Simulation summary

* Sn2Ge2TeSe7, sheet: PBEsol alloy formation energy referenced to the corresponding SnGeSe4 and SnGeTe4 sheets 15.13 meV atom⁻¹
* SnGeTe3Se, sheet: MACE-MPA-0 (machine-learned potential) alloy formation energy referenced to the corresponding SnGeSe4 and SnGeTe4 sheets 11.82 meV atom⁻¹